{"formula": "Rb3SiTe3", "sg": "C2/m, monoclinic", "xc": "HSE06 hybrid DFT", "calculated min. direct gap [eV]": 2.83, "calculated Eg (with SOC) [eV]": 2.48, "calculated lowest direct energy gap with spin–orbit effects [eV]": 2.68}
{"formula": "K2Cu2ThS4", "sg": "C2/m, monoclinic", "xc": "r2SCAN meta-GGA", "elastic constant C11 [GPa]": 103, "elastic constant C12 [GPa]": 15.7, "elastic constant C13 [GPa]": 21.6, "elastic constant C22 [GPa]": 99.1, "elastic constant C23 [GPa]": 20.3, "elastic constant C33 [GPa]": 63.9}
{"formula": "BaZn2Ga", "sg": "Amm2, orthorhombic", "xc": "r2SCAN meta-GGA", "interband contribution to ε2 at 0.5 eV": 59, "interband contribution to ε2 at 0.75 eV": 30, "interband contribution to ε2 at 1 eV": 25, "interband contribution to ε2 at 1.25 eV": 20, "interband contribution to ε2 at 1.5 eV": 21, "interband contribution to ε2 at 2 eV": 18}
{"formula": "Sr4Hf3TiO12", "sg": "P-1", "xc": "r2SCAN meta-GGA", "elastic constant C24 [GPa]": -1.4, "elastic constant C25 [GPa]": 0.1, "elastic constant C26 [GPa]": 0.5, "elastic constant C34 [GPa]": 1.1, "elastic constant C35 [GPa]": -7.2, "elastic constant C36 [GPa]": 4.5}
{"formula": "Sr2CrZrO6", "sg": "I4/m", "xc": "HSE06 hybrid DFT", "magnitude of the largest Cr magnetic moment within atomic spheres [Bohr magnetons]": 1.67}
{"formula": "BaMg3Al", "sg": "P21/m, monoclinic", "xc": "r2SCAN meta-GGA", "Ba-site Vzz [×10²¹ V/m²]": 7.63, "electric field gradient asymmetry η at the barium nucleus": 0.31, "absolute value of the nuclear quadrupole coupling constant of barium [MHz]": 43.5, "highest zero-field quadrupole resonance frequency of the Ba nuclei [MHz]": 22.1, "Al-site Vzz [×10²¹ V/m²]": 0.86, "electric field gradient asymmetry η at the aluminum nucleus": 0.80}
{"formula": "YCoSi2", "sg": "P21/m, monoclinic", "xc": "r2SCAN meta-GGA", "Y-site Vzz [×10²¹ V/m²]": 1.84, "electric field gradient asymmetry η at the yttrium nucleus": 0.04, "Co-site Vzz [×10²¹ V/m²]": 4.19, "electric field gradient asymmetry η at the cobalt nucleus": 0.80, "absolute value of the nuclear quadrupole coupling constant of cobalt [MHz]": 42.6, "highest zero-field quadrupole resonance frequency of the Co nuclei [MHz]": 8.50}
{"formula": "Pd6CuAg2", "sg": "Fmmm, orthorhombic", "xc": "r2SCAN meta-GGA", "color coordinate L*": 84, "CIELAB a*": 0.00, "CIE b*": 6, "CIELAB chroma C*": 6}